Simulation summary

With r2SCAN, we obtain for GaNi2Ta3 [C2/m, #12] a formation energy of -0.3 eV atom⁻¹.

Calculations on MgO5Ta2 [Pca21, #29] with r2SCAN yield a volume of 11 Å3/atom.

Calculations on Au2MgS2 [P3121, #152] with r2SCAN+rVV10 yield a formation energy of -0.6 eV atom⁻¹.

Calculations on CoNbF6 [R-3] with r2SCAN+U+rVV10 yield a K_0 of 31 GPa.